Computed values

r2SCAN+rVV10 predicts that Mg6 adsorbed on single-layer 1T-HfS2 (minimum-energy piled-up or vertical arrangement) has a shortest Mg-Mg distance in the cluster of 2.85 Å, a nearest-neighbour distance to surface S of 2.52 Å, a cluster-projected net spin moment, Hirshfeld scheme of 0.0 Bohr magnetons and a cluster adhesion energy referenced to the unrelaxed gas-phase cluster in its supported shape (positive means bound) of 6.92 eV. r2SCAN+rVV10 gives Mg_2 on clean AlN(10-10) (energetically best arrangement flat on the substrate) (remark: the program warned about an electronic state) a shortest Mg-Mg distance in the cluster of 3.75 Å, a nearest-neighbour distance to surface N of 2.13 Å, a Bader net charge on the supported cluster (positive = electron-deficient) of 2.71 e, a cluster-projected net spin moment, Hirshfeld scheme of 0.3 Bohr magnetons and a cluster adhesion energy referenced to the unrelaxed gas-phase cluster in its supported shape (positive means bound) of 3.14 eV. r2SCAN+rVV10 predicts that a supported Mg cluster (5 atoms) on clean TiO2(110) in the rutile structure (energetically best arrangement flat on the substrate) (remark: depends on the slab's thickness) has a shortest Mg-Mg distance in the cluster of 2.92 Å, a nearest-neighbour distance to surface O of 1.94 Å, a cluster-projected net spin moment, Hirshfeld scheme of 0.0 Bohr magnetons and a cluster adhesion energy referenced to the unrelaxed gas-phase cluster in its supported shape (positive means bound) of 10.02 eV. r2SCAN+rVV10 gives 4-atom Mg cluster on the Al(111) surface (energetically best arrangement flat on the substrate) a shortest Mg-Mg distance in the cluster of 3.03 Å, a nearest-neighbour distance to surface Al of 2.79 Å, a cluster-projected net spin moment, Hirshfeld scheme of 0.0 Bohr magnetons and a cluster adhesion energy referenced to the unrelaxed gas-phase cluster in its supported shape (positive means bound) of 5.30 eV.